Formula & Symmetry & Case & Theory & Remark & Isotropic HFCC for ¹³C [MHz] & ¹³C anisotropic hyperfine parameter b (A∥ = a + 2b) [MHz] \\
\hline
4H-SiC & P63mc & Ca on Si's site, 4H polytype, charge -1, spin 1/2, on the quasi-cubic site of Si, about Cs symmetry, nucleus: C with 4 Si at 1.87 to 1.89 Å, 2.91 Å from the atom with the most spin, mean of 2 alike & r2SCAN on HSE06 geometries & in a test radical the isotropic part was over 25% off the all-electron value & 4.17 & 1.74 \\
diamond (C) & - & substitutional palladium impurity (Pd(C)), charge -2, spin 1, about C3v symmetry, nucleus: C with 3 C at 1.47 to 1.49 Å and 1 Pd at 1.88 Å, 1.88 Å from the atom with the most spin, mean of 3 alike & r2SCAN on HSE06 geometries & in a test radical the isotropic part was over 25% off the all-electron value & 23.5 & 16.6 \\